Calculated properties

Crystal  Space group  Method  Result
Ba2Ag6AuZn  C2/m  r²SCAN  interband ε2 (0.5 eV) 72; interband ε2 (0.75 eV) 43; interband ε2 (1 eV) 36; interband ε2 (1.25 eV) 28; interband ε2 (1.5 eV) 19; interband ε2 (2 eV) 10
Hf4NiAs  I422  r²SCAN  interband ε2 (3 eV) 14; interband ε2 (5 eV) 8.8
Pd9AuTe2  P4/mmm  r²SCAN  interband ε2 (3 eV) 11; interband ε2 (5 eV) 5.2
Ca2NiIrN2  P42/mnm  r²SCAN  interband ε2 (3 eV) 7.2; interband ε2 (5 eV) 4.3